According to DD-r²SCANH, Li3AlP2 (Ibam, No. 72) has an E_g^dir − E_g (DD-r2SCANH) of 0.00 eV.
At the DD-r²SCANH with spin-orbit coupling level, K2PdSe2 (Immm, No. 71) shows an E_g^dir − E_g (DD-r2SCANH) of 0.64 eV.
At the DD-r²SCANH level, Li3N (P6/mmm) shows an E_g^dir − E_g (DD-r2SCANH) of 0.22 eV.
According to DD-r²SCANH, CaO2 (C2/c) has an E_g^dir − E_g (DD-r2SCANH) of 0.69 eV.
At the DD-r²SCANH with spin-orbit coupling level, BaSiF6 (R-3) shows an E_g^dir − E_g (DD-r2SCANH) of 0.00 eV.
At the DD-r²SCANH with spin-orbit coupling level, Ag7ZrF15 (Cm, No. 8) shows an E_g^dir − E_g (DD-r2SCANH) of 0.01 eV.
According to DD-r²SCANH with spin-orbit coupling, SrCu2O2 (I41/amd) has an E_g^dir − E_g (DD-r2SCANH) of 0.00 eV.
At the DD-r²SCANH with spin-orbit coupling level, CaTaO2N (P212121) shows an E_g^dir − E_g (DD-r2SCANH) of 0.00 eV.
According to DD-r²SCANH with spin-orbit coupling, RbF·H2O (Pnma, No. 62) has an E_g^dir − E_g (DD-r2SCANH) of 0.00 eV.
According to DD-r²SCANH with spin-orbit coupling, YCu3Se3 (R-3, No. 148) has an E_g^dir − E_g (DD-r2SCANH) of 0.11 eV.
According to DD-r²SCANH with spin-orbit coupling, PbCu2O2 (C2/c, No. 15) has an E_g^dir − E_g (DD-r2SCANH) of 0.13 eV.
According to DD-r²SCANH with spin-orbit coupling, Cs2P4O11 (P1, No. 1) has an E_g^dir − E_g (DD-r2SCANH) of 0.03 eV.
At the DD-r²SCANH level, KPF6 (potassium hexafluorophosphate) (R-3m, No. 166) shows an E_g^dir − E_g (DD-r2SCANH) of 0.00 eV.
At the DD-r²SCANH with spin-orbit coupling level, BaB2O4 (R-3) shows an E_g^dir − E_g (DD-r2SCANH) of 0.17 eV.
At the DD-r²SCANH with spin-orbit coupling level, Lu3H2Te3F (P-62m, No. 189) shows an E_g^dir − E_g (DD-r2SCANH) of 0.49 eV.
According to DD-r²SCANH with spin-orbit coupling, CsAgCl2 (Cccm) has an E_g^dir − E_g (DD-r2SCANH) of 0.00 eV.
According to DD-r²SCANH with spin-orbit coupling, Tl3ScF6 (Cc, No. 9) has an E_g^dir − E_g (DD-r2SCANH) of 0.05 eV.
At the DD-r²SCANH with spin-orbit coupling level, Cu3TaTe4 (P-43m) shows an E_g^dir − E_g (DD-r2SCANH) of 0.63 eV.
At the DD-r²SCANH with spin-orbit coupling level, La3SbSe3 (R3c, No. 161) shows an E_g^dir − E_g (DD-r2SCANH) of 0.00 eV.
According to DD-r²SCANH with spin-orbit coupling, RhOF (P4_2/m, No. 84) has an E_g^dir − E_g (DD-r2SCANH) of 0.10 eV.
At the DD-r²SCANH with spin-orbit coupling level, Y2Hf2O7 (yttrium hafnate) (Amm2, No. 38) shows an E_g^dir − E_g (DD-r2SCANH) of 0.02 eV.
At the DD-r²SCANH with spin-orbit coupling level, alpha-MoO3 (Pnma) shows an E_g^dir − E_g (DD-r2SCANH) of 0.98 eV.
According to DD-r²SCANH with spin-orbit coupling, Tl2Mg(CO3)2 (R-3m, No. 166) has an E_g^dir − E_g (DD-r2SCANH) of 0.10 eV.
According to DD-r²SCANH with spin-orbit coupling, AgCuS (Cmcm) has an E_g^dir − E_g (DD-r2SCANH) of 0.25 eV.